Computed values

1. NaPa2WO8 (space group Cmmm, No. 65): DFT (r2SCAN) closest W–O contact distance 1.94 Å, closest Pa–O contact distance 2.15 Å, closest Na–O contact distance 2.18 Å
2. CsAgMn2Cl6 (space group C2/c, No. 15): r²SCAN+U+rVV10 closest Mn–Cl contact distance 2.43 Å, closest Ag–Cl contact distance 2.62 Å, closest Cs–Cl contact distance 3.43 Å
3. BaRh2B2 (space group Fddd): DFT (r2SCAN) closest Rh–B contact distance 2.13 Å, closest Ba–Rh contact distance 3.12 Å
4. Bi7O6F9 (space group Aem2, No. 39): DFT (r2SCAN) closest Bi–O contact distance 2.13 Å, closest Bi–F contact distance 2.15 Å
5. AlTa3S6 (space group P6_3/mcm, No. 193): DFT (r2SCAN) closest Al–S contact distance 2.41 Å, closest Ta–S contact distance 2.48 Å
6. NaSrFe4As4 (space group Cmmm, No. 65): DFT (r2SCAN) closest Fe–As contact distance 2.43 Å, closest Na–As contact distance 3.19 Å, closest Sr–As contact distance 3.25 Å
7. Na3NdPm2S6 (space group C2/m): DFT (r2SCAN) closest Pm–S contact distance 2.83 Å, closest Nd–S contact distance 2.85 Å, closest Na–S contact distance 2.94 Å
8. ZrNiIrGa (space group I-4m2): DFT (r2SCAN) closest Ni–Ga contact distance 2.73 Å, closest Zr–Ir contact distance 2.73 Å, closest Zr–Ni contact distance 2.73 Å
9. BiRuSbO6 (space group P-31c): DFT (r2SCAN) closest Ru–O contact distance 2.00 Å, closest Sb–O contact distance 2.00 Å, closest Bi–O contact distance 2.39 Å
10. AgRh(PO4)2 (space group P-1, No. 2): DFT (r2SCAN) closest P–O contact distance 1.50 Å, closest Rh–O contact distance 1.95 Å, closest Ag–O contact distance 2.10 Å
11. AgPb3Br6Cl2 (space group C2/m, No. 12): r²SCAN+rVV10 closest Ag–Br contact distance 2.65 Å, closest Pb–Cl contact distance 2.88 Å
12. NH4CuPO4·H2O (space group P2_1/c, No. 14): r²SCAN+rVV10 closest H–O contact distance 0.99 Å, closest N–H contact distance 1.03 Å, closest P–O contact distance 1.53 Å, closest Cu–O contact distance 1.92 Å
13. Ti3Ir4Al (space group Pmma, No. 51): DFT (r2SCAN) closest Ti–Ir contact distance 2.63 Å, closest Ir–Al contact distance 2.67 Å
14. Pb2O(SeO4) (space group C2/m): DFT (r2SCAN) closest Se–O contact distance 1.65 Å, closest Pb–O contact distance 2.29 Å
15. Rb3AuTe2 (space group R-3c): r²SCAN+rVV10 closest Au–Te contact distance 2.60 Å, closest Rb–Te contact distance 3.61 Å
16. Ti5B6 (space group Cmmm, No. 65): DFT (r2SCAN) closest B–B contact distance 1.76 Å, closest Ti–B contact distance 2.33 Å
17. VCr2Pt8 (space group Immm, No. 71): DFT (r2SCAN) closest Cr–Pt contact distance 2.62 Å, closest V–Pt contact distance 2.68 Å, closest Pt–Pt contact distance 2.69 Å
18. PaTcH5 (space group Immm, No. 71): DFT (r2SCAN) closest Tc–H contact distance 1.73 Å, closest Pa–H contact distance 2.31 Å
19. SrIrAl2 (space group R-3m, No. 166): DFT (r2SCAN) closest Ir–Al contact distance 2.52 Å, closest Sr–Al contact distance 3.30 Å
20. TlSc2F7 (space group Cmmm, No. 65): DFT (r2SCAN) closest Sc–F contact distance 2.04 Å, closest Tl–F contact distance 2.86 Å
21. Ba2Cu2USe6 (space group C2/m, No. 12): r²SCAN+rVV10 closest Cu–Se contact distance 2.29 Å, closest U–Se contact distance 2.65 Å, closest Ba–Se contact distance 3.25 Å
22. Ca2Au7 (space group Cmcm, No. 63): DFT (r2SCAN) closest Au–Au contact distance 2.72 Å, closest Ca–Au contact distance 3.09 Å
23. Rb2MgHg3F12 (space group R-3m): DFT (r2SCAN) closest Mg–F contact distance 1.97 Å, closest Hg–F contact distance 2.12 Å, closest Rb–F contact distance 3.01 Å
24. C16H10HgN4O2 (space group P-1, No. 2): r²SCAN+rVV10 closest C–H contact distance 1.08 Å, closest C–O contact distance 1.25 Å, closest C–N contact distance 1.29 Å, closest Hg–N contact distance 2.05 Å
25. YNi4ZnAl2 (space group R-3m, No. 166): DFT (r2SCAN) closest Ni–Zn contact distance 2.32 Å, closest Ni–Al contact distance 2.39 Å, closest Y–Ni contact distance 2.90 Å
26. ZrMnGe (space group P-62m): DFT (r2SCAN) closest Mn–Ge contact distance 2.55 Å, closest Zr–Ge contact distance 2.81 Å
27. YZr4Rh5 (space group P4/mmm, No. 123): DFT (r2SCAN) closest Zr–Rh contact distance 2.75 Å, closest Y–Rh contact distance 3.09 Å
28. CuAlTeO6 (space group P4_2nm, No. 102): DFT (r2SCAN) closest Al–O contact distance 1.88 Å, closest Te–O contact distance 1.92 Å, closest Cu–O contact distance 1.96 Å
29. LaY2Ni2 (space group C2/c, No. 15): DFT (r2SCAN) closest Ni–Ni contact distance 2.53 Å, closest Y–Ni contact distance 2.73 Å, closest La–Ni contact distance 2.74 Å
30. Fe2Ni8Si (space group C2/m, No. 12): DFT (r2SCAN) closest Fe–Ni contact distance 2.43 Å, closest Ni–Si contact distance 2.43 Å, closest Ni–Ni contact distance 2.46 Å
31. Rb3Nb3O6(BO3)2 (space group P31m, No. 157): DFT (r2SCAN) closest B–O contact distance 1.37 Å, closest Nb–O contact distance 1.83 Å, closest Rb–O contact distance 2.82 Å
32. MgHfRhPt (space group F-43m, No. 216): DFT (r2SCAN) closest Hf–Rh contact distance 2.77 Å, closest Mg–Pt contact distance 2.77 Å, closest Mg–Rh contact distance 2.77 Å